PET-MAD-S 1.6 (machine-learned potential) run on C4Nb4Ti [I4/m] finished: formation energy = -0.79 eV per atom